transition-state theory on optB88-vdW//r2SCAN+rVV10 predicts that MoF6 adsorbed on a full inhibitor layer of butanethiol (bound by BuSH → C4H9S* + ½ H2; 5.6 per nm²) on clean TiN(100) surface (1.78 nm² periodic slab, gas held at 10 Pa) (remark: not checked against measurements; its electronic state is in doubt; the adsorbed precursor is ionized, so this holds only at about one per cell; the reference layer relaxed to a lower form; with estimated vibrations) has a log10 of the equilibrium fractional coverage by the intact molecule, ignoring reactions (400 °C) of -5.4.
r2SCAN gives an O vacancy near the interface of HfO<sub>2</sub> on SiO<sub>2</sub> on Si(001) (0.1 Å into the amorphous HfO2 from interface 2, the first interface of SiO2 with HfO2, at a site bonded to 2 Hf + 1 Si, Fermi level at the VBM of Si, against O2 molecules) (remark: one site in one model; not converged with the cell's size; not checked against measurements) a formation energy (charge -1) of 6.89 eV.
LDA predicts that lanthanum- and germanium-doped Pca2_1 ZrO<sub>2</sub> with the two dopants on 6.25% and 3.12% of the cation sites respectively and 1.56% of the O sites vacant for charge compensation (no applied stress, one SQS realization with cell contents Zr<sub>29</sub>La<sub>2</sub>GeO<sub>63</sub>) (remark: not checked against measurements; uncertain, as one strain is very soft) has a Hill bulk modulus of 212 GPa and a Hill shear modulus of 84 GPa.
a mean-field microkinetic model on rev-vdW-DF2 (worse than guessing on published processes) predicts that thermal ALD of Ru on Ru(0001) from RuF5, then H2 (doses: 10 Pa for 2 s then 100 Pa for 10 s, with 5 s purges) (remark: this model missed its lab check; by-products leave only because the model's crowding weakens their binding; the window has gaps) has a highest temperature of the ALD window (scanned from 50 to 400 °C) of 400 °C.
ωB97M-V/SMD//B3LYP-D4 gives H<sub>3</sub>O⁺-assisted cleavage of the Si–O bond by HF in water for the Si(OH)F<sub>2</sub>-OSiH<sub>3</sub> cluster model of SiO<sub>2</sub> (3 additional explicit water molecules, 1 M preassociated etchant, associative pathway) (remark: this method missed its lab check) a Gibbs energy of the reactant complex relative to the separated reactants (25 °C) of 27.5 kJ/mol, a Gibbs energy of the first transition state relative to the separated reactants (Si-F forms and H transfer, 25 °C) of 45.9 kJ/mol, a Gibbs energy of the first intermediate relative to the separated reactants (adduct, 25 °C) of 24.8 kJ/mol, a Gibbs energy of the second transition state relative to the separated reactants (H transfer, 25 °C) of 34.4 kJ/mol, a Gibbs energy of the second intermediate relative to the separated reactants (adduct, 25 °C) of 24.3 kJ/mol and a Gibbs energy of the third transition state relative to the separated reactants (Si-O breaks, 25 °C) of 30.7 kJ/mol.
PBEsol with a finer k-mesh on r2SCAN+rVV10 geometries predicts that a short-circuited capacitor of tetragonal P4mm BaTiO<sub>3</sub>(001) with TiN(001) electrodes (17 cation planes thick, ending in TiO2, rock-salt TiN strained to fit the film, abrupt single-domain model) (remark: the same calculation in r2SCAN+rVV10 missed its lab check; the electrode is strained by up to 6.1%; carriers spilled into the film in r2SCAN+rVV10, so barriers and fields reflect a pinned band edge, not the interface; includes any change in the interface's bonding) has a change in the electron barrier on polarization switching (pointing away from the electrode minus toward it) of 0.22 eV.
r2SCAN-D4/SMD//B3LYP-D4 with no outer waters and a literature proton hydration energy gives the aqueous equilibrium [CoCl5(H2O)]²⁻ ⇌ [CoCl5(OH)]³⁻ + H⁺ (remark: the same calculation in ωB97M-V/SMD missed its lab check; the method's mean absolute error on like measurements is 4.0 log units; a closed shell was kept, though an open one is lower; a species may have a lower form) a pKa at 25 °C of 18.1.
HSE06 gives interstitial Li inside the layer in free-standing monolayer 2H-MoTe2 (remark: the carrier is lower when delocalised; the same atoms are lower as another defect; such values missed their lab check) a transition level above valence band (+1/0) of -0.17 eV, a transition level below conduction band (+1/0) of 1.74 eV and a transition level relative to the vacuum level (+1/0) of -5.39 eV.
HSE06-D3(BJ)//r2SCAN+rVV10 gives the reaction O-H* + SiMe2(NMe2)2 → O-SiMe2(NMe2)* + HNMe2 (SiMe2(NMe2)2 = bis(dimethylamino)dimethylsilane) on amorphous SiO<sub>2</sub> film surface with an areal OH density of 4.1/nm² (cell footprint 1.45 nm²) (remark: not checked against measurements; one patch of a glass that a learned potential made; the slab has a lower form) a reaction energy (from the separated reactants to the adsorbed products) of -1.67 eV, a reaction energy (from the separated reactants to the separated products) of -1.25 eV and a desorption energy of the gaseous product of 0.41 eV.
HSE06 (partly with r2SCAN force constants) + T-matrix and Boltzmann transport predicts that Y on Ge's site in diamond-cubic Ge in Fd-3m (charge +1, Y relaxed off the site, no free-carrier scattering, 1e20 defects/cm³) (remark: the same calculation in r2SCAN missed its lab check on dopants that give free carriers; from a small supercell, whose images affect the defect strongly; rough, as an atom is too loosely held to be harmonic) has a mean phonon-defect scattering rate (0.5 THz) of 0.34 ns⁻¹, a mean phonon-defect scattering rate (1 THz) of 13 ns⁻¹, a mean phonon-defect scattering rate (1.5 THz) of 58 ns⁻¹, a mean phonon-defect scattering rate (2 THz) of 150 ns⁻¹, a mean phonon-defect scattering rate (3 THz) of 100 ns⁻¹ and a mean phonon-defect scattering rate (4 THz) of 41 ns⁻¹.
LDA gives monoclinic (P21/c) ZrO2 with Ce on 12.5% of the cation sites, with the dopants filling adjacent cation planes in turn, normal to the polar phase's b axis (stress-free, Zr28Ce4O64 cell) a shortest edge of the pseudocubic cell of 5.140 Å, a middle edge of the pseudocubic cell of 5.224 Å and a longest edge of the pseudocubic cell of 5.258 Å.
rev-vdW-DF2 predicts that solid Cu(C7H10F6NO2)2 (C7H10F6NO2 has SMILES COCCNCC([O-])(C(F)(F)F)C(F)(F)F) (molecular crystal, space group P-1, Z = 3 in the primitive cell) (remark: this method missed its lab check on differences between like compounds; this functional's sublimation energies depend on the pseudopotentials) has a static sublimation energy (no vibrations) of 160.6 kJ/mol, a sublimation enthalpy at 298 K of 155.1 kJ/mol, an energy to separate the crystal into unrelaxed molecules of 182.0 kJ/mol and an energy change of a free molecule on relaxing from its shape in the crystal of -21.5 kJ/mol.
HSE06 gives interstitial H next to interstitial H in monoclinic HfO2 in P21/c (charge +1, spin 1/2, about C1 symmetry, nucleus: Hf with 7 O at 2.05 to 2.24 Å, 3.33 Å from the atom with the most spin) (remark: this charge is never the stable one) a net spin on the atom (in its Voronoi cell) of 0.032 electrons, a net s spin on the atom (in its PAW sphere) of 0.001 electrons and a net d spin on the atom (in its PAW sphere) of 0.031 electrons.
harmonic transition-state theory on r2SCAN+rVV10//rev-vdW-DF2 predicts that the reaction Al(CH3)3* → Al(CH3)2* + CH3* on Mo(110) precovered with 5.3 Br per nm² (1.12 nm² cell) (remark: the same calculation in rev-vdW-DF2 missed its lab check on clean surfaces' barriers; the layer rearranges into a higher form than its reference, and a lower one may exist; an adsorbed state may be short-lived; may be too fast, as any rise to the separated fragments isn't counted) has a log10 of the forward rate constant in s⁻¹ (200 °C) of 10.4, a log10 of the forward rate constant in s⁻¹ (300 °C) of 10.8 and a log10 of the forward rate constant in s⁻¹ (400 °C) of 11.0.
transition-state theory on r2SCAN+rVV10 predicts that the reaction [C6H6N]* + Hf(NMe2)4 → NMe2* + [C6H6N]Hf(NMe2)3 (Hf(NMe2)4 = tetrakis(dimethylamido)hafnium) at a full inhibitor layer of aniline (bound by aniline + OH* → C6H6N* + H2O; 3.6 per nm²), less one molecule per cell, on (0001) surface of wurtzite CoO bearing 5.7 bridging OH groups per square nanometre, representing cobalt native oxide (1.40 nm² periodic slab, gas held at 10 Pa) (remark: not checked against measurements; in the adsorbed product the ligand only bridges to the surface; with estimated vibrations) has a Arrhenius activation energy of desorption of the gaseous product (250 °C) of 1.17 eV, a log10 of the prefactor of desorption of the gaseous product in s⁻¹ (250 °C) of 21.0 and a log10 of the rate constant of desorption of the gaseous product in s⁻¹ (250 °C) of 9.7.
r2SCAN predicts that an In atom (bonded to 5 O; 3.97 Å from the defect) at an O vacancy (charge +2; the missing O was bonded to 2 Ga and 1 Zn; nearest metals Zn at 2.3 Å, Ga at 2.5 Å, Ga at 2.7 Å, In at 3.3 Å and Ga at 3.8 Å) in low-density amorphous InGaZnO<sub>4</sub> (5.24 g/cm³) (remark: such values missed their lab check, which had only other elements; a learned potential made the glass; includes a lasting rearrangement of the glass) has a quadrupole coupling C_Q of ¹¹⁵In of 159 MHz and a field-gradient asymmetry η of 0.42.
PBEsol on r2SCAN+rVV10 geometries gives an anatase cell of 8 TiO<sub>2</sub> units with 1 of its titanium atoms replaced by hafnium ((001) epilayer, biaxial strain -2%, SG P-4, parent anatase axes, a ≤ b) (remark: not checked against measurements) a mean Born effective charge of Ti along a of 6.46 e, a mean Born effective charge of Ti along b of 6.46 e, a mean Born effective charge of Ti along c of 5.39 e, a mean Born effective charge of Hf along a of 5.76 e, a mean Born effective charge of Hf along b of 5.76 e and a mean Born effective charge of Hf along c of 5.64 e.
r2SCAN on r2SCAN+rVV10 geometries predicts that a free-standing ZrO<sub>2</sub> slab (parent phase: monoclinic P21/c, orientation: (-111), cation layers: 6) (bare, doped with 1 Ge for Zr per 44 Å² cell, dopants in the middle layers) (remark: not checked against measurements) has a solution energy (taking up rutile GeO2 and giving off monoclinic ZrO2) of 1.116 eV per Ge and a magnitude of the change on doping in the vacuum-level step of 0.00 eV.
LDA predicts that P21/c HfO<sub>2</sub> with 3.12% of the cations replaced by Ba, charge-balanced by O vacancies at 1.56% site concentration (in-plane cell vectors of the polar phase's (001) plane scaled by -3% biaxial strain, own orientation of lowest energy, one special quasi-random Hf<sub>31</sub>BaO<sub>63</sub> cell) (remark: not checked against measurements) has an energy relative to the polar Pca21 film of -24.0 meV per formula unit.
PBEsol on HSE06 geometries gives Si-site Mn (Mn<sub>Si</sub>) in 4H-SiC (4H polytype, charge 0, spin 3/2, on the hexagonal site of Si, about C3v symmetry, nucleus: Si with 4 C at 1.88 to 1.89 Å, 3.09 Å from the atom with the most spin, mean of 6 alike) (remark: may be spin-contaminated; the isotropic part lacks core polarization) an isotropic ²⁹Si hyperfine coupling a of -9.46 MHz and an axial ²⁹Si hyperfine coupling b (A∥ = a + 2b) of -0.81 MHz.
LDA predicts that Pca2₁ HfO<sub>2</sub> with 6.25% Sc on cation sites, compensated by vacancies on 1.56% of O sites (single-domain (001) epitaxial film at +1% in-plane biaxial strain, single Hf<sub>30</sub>Sc<sub>2</sub>O<sub>63</sub> SQS, 1 ∥ long axis, 3 ∥ polarization defined relative to the fluorite phase) (remark: not checked against measurements) has an elastic constant C44 of 88 GPa, an elastic constant C55 of 88 GPa and an elastic constant C66 of 123 GPa.
rev-vdW-DF2 predicts that one Au adatom on unsupported puckered single-layer GeSe (remark: its spin or shape changed in this method; such values missed their lab check) has a transition level above valence band (+1/0) of 0.12 eV, a transition level below conduction band (+1/0) of 1.07 eV, a transition level relative to the vacuum level (+1/0) of -4.59 eV, a transition level above valence band (0/-1) of 0.44 eV, a transition level below conduction band (0/-1) of 0.75 eV and a transition level relative to the vacuum level (0/-1) of -4.27 eV.
rev-vdW-DF2 gives the cyclopentadienyl detachment step on Al–Co-terminated CoAl(110) (Al(N(CH<sub>3</sub>)<sub>2</sub>)2(Cp)* → Al(N(CH<sub>3</sub>)<sub>2</sub>)2* + (Cp)*) (remark: this method missed its lab check) an energy of the transition state relative to the gas-phase reactant of -2.97 eV.
rev-vdW-DF2 predicts that Al(Me-amd)(C<sub>2</sub>H<sub>5</sub>)<sub>2</sub> adsorption on the Al/Ir-terminated (110) surface of IrAl (Me-amd: N,N'-dimethylacetamidinate) has a shortest bond from adsorbate Al to surface Ir of 2.45 Å, a shortest bond from adsorbate Al to surface Al of 2.75 Å, a shortest bond from adsorbate C to surface Ir of 2.24 Å, a shortest bond from adsorbate N to surface Al of 2.00 Å, a longest Al-C bond length within the adsorbate of 2.47 Å and a longest C-C bond length within the adsorbate of 1.53 Å.